We ran DFT-r2SCAN on a Ga atom (bonded to 4 O at 1.82 to 1.86 Å) in amorphous indium gallium zinc oxide with an atomic ratio of In:Ga:Zn = 1:4:1 (defect-free, quenched sample 1) (remark: such values missed their lab check; a learned potential made the glass) and found that its nuclear quadrupole coupling constant C_Q of ⁷¹Ga is 9.2 MHz and its electric field gradient asymmetry parameter is 0.35. When a Ga atom (bonded to 4 O; 1.63 Å from the defect) at an O vacancy (charge 0; the missing O was bonded to 2 Ga and 1 Zn; nearest metals Ga at 1.6 Å, Zn at 1.6 Å, Ga at 1.7 Å, Zn at 3.1 Å and In at 3.3 Å) in am-InGaZnO4 is calculated with DFT-r2SCAN (remark: such values missed their lab check; a learned potential made the glass), the nuclear quadrupole coupling constant C_Q of ⁷¹Ga is 7.5 MHz and the electric field gradient asymmetry parameter is 0.11. We ran DFT-r2SCAN on a Ga atom (bonded to 5 O; 3.73 Å from the defect) at interstitial H (charge -1; as a hydroxyl; nearest metals Ga at 2.4 Å, In at 2.5 Å, In at 2.8 Å, Ga at 2.9 Å and Ga at 3.0 Å) in indium gallium oxide (amorphous, 1 In per 2 Ga) (remark: such values missed their lab check; a learned potential made the glass; it may ionize in a larger cell; metals trap two of the electrons, and in HSE06 such forms are almost never as stable as charge +1) and found that its nuclear quadrupole coupling constant C_Q of ⁷¹Ga is 8.5 MHz and its electric field gradient asymmetry parameter is 0.87. We ran LAK on r²SCAN geometries on a Ga atom (bonded to 4 O at 1.82 to 1.89 Å) in amorphous indium gallium zinc oxide with an atomic ratio of In:Ga:Zn = 1:1:4 (defect-free, quenched sample 2) (remark: such values missed their lab check; a learned potential made the glass) and found that its nuclear quadrupole coupling constant C_Q of ⁷¹Ga is 11.8 MHz. When a Ga atom (bonded to 5 O; 2.05 Å from the defect) at an O vacancy (charge 0; the missing O was bonded to 3 Ga; nearest metals Ga at 1.5 Å, Ga at 1.7 Å, Ga at 2.0 Å, Ga at 2.8 Å and Ga at 3.1 Å) in amorphous Ga2O3 is calculated with LAK on r²SCAN geometries (remark: such values missed their lab check; a learned potential made the glass), the nuclear quadrupole coupling constant C_Q of ⁷¹Ga is 6.9 MHz. We ran LAK on r²SCAN geometries on a Ga atom (with a share of the trapped electrons; neighbours O at 1.85, 1.87 and 1.93 Å; nearest metal In at 2.70 Å; 1.64 Å from the defect) at an O vacancy (charge 0; the missing O was bonded to 2 In, 1 Ga and 1 Zn; nearest metals Ga at 1.6 Å, In at 1.8 Å, Zn at 2.3 Å, In at 2.7 Å and In at 3.5 Å) in amorphous indium gallium zinc oxide with an atomic ratio of In:Ga:Zn = 5:1:6 (remark: such values missed their lab check; a learned potential made the glass; the sign means little, as η is near 1) and found that its nuclear quadrupole coupling constant C_Q of ⁷¹Ga is -15.4 MHz and its electric field gradient asymmetry parameter is 0.98. When a Ga atom (bonded to 4 O; 3.16 Å from the defect) at interstitial H (charge -1; as H on metal; nearest metals Zn at 1.6 Å, Zn at 1.9 Å, Zn at 2.8 Å, Zn at 3.0 Å and In at 3.1 Å) in amorphous indium gallium zinc oxide with an atomic ratio of In:Ga:Zn = 2:1:3 is calculated with DFT-r2SCAN (remark: such values missed their lab check; a learned potential made the glass; the structure isn't a minimum in HSE06; usually not the lowest form at this charge; the sign means little, as η is near 1), the nuclear quadrupole coupling constant C_Q of ⁷¹Ga is -6.5 MHz and the electric field gradient asymmetry parameter is 0.97. When a Ga atom (bonded to 4 O at 1.82 to 1.91 Å) in amorphous Ga-Zn oxide (Ga:Zn = 1:1) (defect-free, quenched sample 2) is calculated with DFT-r2SCAN (remark: such values missed their lab check; a learned potential made the glass), the nuclear quadrupole coupling constant C_Q of ⁷¹Ga is -16.6 MHz and the electric field gradient asymmetry parameter is 0.44. We ran DFT-r2SCAN on a Ga atom (bonded to 4 O; to 5 O without the defect; 2.52 Å from the defect) at an O vacancy holding two H (charge 0; as two H on metals; the missing O was bonded to 1 In and 2 Ga; nearest metals Ga at 1.8 Å, In at 2.1 Å, Ga at 2.5 Å, Zn at 3.3 Å and Ga at 3.4 Å) in amorphous indium gallium zinc oxide with an atomic ratio of In:Ga:Zn = 2:3:1 (remark: such values missed their lab check; a learned potential made the glass) and found that its nuclear quadrupole coupling constant C_Q of ⁷¹Ga is 12.9 MHz and its electric field gradient asymmetry parameter is 0.43. When a Ga atom (bonded to 4 O; 3.62 Å from the defect) at interstitial H (charge -1; as a hydroxyl; nearest metals Zn at 2.4 Å, In at 2.7 Å, Ga at 2.7 Å, Zn at 2.7 Å and In at 2.8 Å) in amorphous indium gallium zinc oxide with an atomic ratio of In:Ga:Zn = 1:3:2 is calculated with LAK on r²SCAN geometries (remark: such values missed their lab check; a learned potential made the glass; metals trap two of the electrons, and in HSE06 such forms are almost never as stable as charge +1; includes a lasting rearrangement of the glass), the nuclear quadrupole coupling constant C_Q of ⁷¹Ga is 10.2 MHz. When a Ga atom (bonded to 4 O; 3.92 Å from the defect) at an O vacancy holding one H (charge +1; as H on metal; the missing O was bonded to 3 Ga; nearest metals Ga at 1.8 Å, Ga at 2.2 Å, Ga at 2.4 Å, Ga at 3.3 Å and Ga at 3.5 Å) in gallium zinc oxide (amorphous, 5 Ga per 1 Zn) is calculated with HSE06 on r²SCAN geometries (remark: such values missed their lab check; a learned potential made the glass), the nuclear quadrupole coupling constant C_Q of ⁷¹Ga is -16.1 MHz. When a Ga atom (bonded to 5 O; to 4 O without the defect; 3.42 Å from the defect) at an O vacancy (charge 0; the missing O was bonded to 2 In, 1 Ga and 1 Zn; nearest metals In at 1.5 Å, In at 1.7 Å, Ga at 2.3 Å, Zn at 2.9 Å and Ga at 3.4 Å) in amorphous indium gallium zinc oxide with an atomic ratio of In:Ga:Zn = 3:1:2 is calculated with LAK on r²SCAN geometries (remark: such values missed their lab check; a learned potential made the glass; includes a lasting rearrangement of the glass), the nuclear quadrupole coupling constant C_Q of ⁷¹Ga is 17.9 MHz. When a Ga atom (bonded to 5 O; 3.38 Å from the defect) at interstitial H (charge -1; as a hydroxyl; nearest metals Ga at 2.5 Å, Ga at 2.6 Å, Ga at 2.6 Å, In at 2.7 Å and Ga at 3.4 Å) in amorphous indium gallium zinc oxide with an atomic ratio of In:Ga:Zn = 1:2:1 is calculated with HSE06 on r²SCAN geometries (remark: such values missed their lab check; a learned potential made the glass; metals trap two of the electrons, and in HSE06 such forms are almost never as stable as charge +1; includes a lasting rearrangement of the glass), the nuclear quadrupole coupling constant C_Q of ⁷¹Ga is 8.6 MHz. We ran HSE06 on r²SCAN geometries on a Ga atom (bonded to 5 O at 1.85 to 2.27 Å) in indium gallium oxide (amorphous, 1 In per 5 Ga) (defect-free, quenched sample 1) (remark: such values missed their lab check; a learned potential made the glass) and found that its nuclear quadrupole coupling constant C_Q of ⁷¹Ga is 14.2 MHz. When a Ga atom (bonded to 4 O; to 5 O without the defect; 2.43 Å from the defect) at interstitial H (charge -1; as a hydroxyl; nearest metals Ga at 2.4 Å, In at 2.6 Å, In at 2.7 Å, Ga at 2.8 Å and Ga at 2.9 Å) in indium gallium oxide (amorphous, 1 In per 1 Ga) is calculated with LAK on r²SCAN geometries (remark: such values missed their lab check; a learned potential made the glass; the structure isn't a minimum in HSE06; metals trap two of the electrons, and in HSE06 such forms are almost never as stable as charge +1; includes a lasting rearrangement of the glass), the nuclear quadrupole coupling constant C_Q of ⁷¹Ga is -10.5 MHz. When a Ga atom (bonded to 5 O at 1.90 to 2.06 Å) in amorphous indium gallium zinc oxide with an atomic ratio of In:Ga:Zn = 2:2:1 (defect-free, quenched sample 3) is calculated with LAK on r²SCAN geometries (remark: such values missed their lab check; a learned potential made the glass), the nuclear quadrupole coupling constant C_Q of ⁷¹Ga is -9.9 MHz.